DFT results

formula; symmetry; case; theory; remark; result
1T-SnSSe; -; 2D form, number of layers: 1; r2SCAN+D3(BJ); -; mean electron effective mass 0.34 m_e
CrRbSe2; R-3m; (11-20) surface, 3.8 Å thick layer; PBEsol+DMFT; -; "largest lasting moment of a d shell in the paramagnet 3.170 μB; largest instantaneous moment of a d shell 3.426 μB"
InCu5Au6; P2/m; (001) surface, 13.3 Å thick layer; HSE; doubtful: the differences between the cells may be largely numerical noise or rounding; work function 4.9 eV
SnLu2GeO7; Imma; -; GGA-PBEsol; -; formation energy -2.7 eV/atom
brownmillerite-type Al2Ca2O5; -; sodium-for-calcium substitution, 1/8 substitution; GGA-PBEsol; -; substitution energy 4.4 eV
InAuZrMg; F-43m; -; r²SCAN; doubtful: the average over energy may be far from the value at the Fermi level itself, and can even change the other way; density of states within about 0.4 eV of the Fermi level 0.561 states/eV per atom
OsCrTlO6; P312; (11-20) surface, 7.6 Å thick layer; HISS; doubtful: it includes the strain energy of another functional's geometry; surface energy -0.2 J/m2
HgGaTeI; -; sheet; HISS; doubtful; electron affinity 3.5 eV
YLaNa2Te2S2; P2/m; -; optB88-vdW; doubtful: it includes the strain energy of another functional's geometry; formation energy -1.7 eV/atom
PtVB; Cmcm; (001) surface, 5.8 Å thick layer; HSE; -; work function 4.3 eV
MoTaHf2Si2; Pmc2_1; (010) surface, 16.5 Å thick layer; r2SCAN+D3(BJ)-ATM+SOC; doubtful: it includes the strain energy of another functional's geometry; surface energy 3.0 J/m2
CdI2; -; neutral Cd vacancy in a sheet, 36-atom cell; mBEEF; -; electron affinity 6.9 eV